First-principles data

## löllingite (FeAs2), at 4 GPa
r2SCAN results
longest Fe bond length in the first coordination shell: 2.344 Å
relative change in volume ΔV/V0: -2.484 %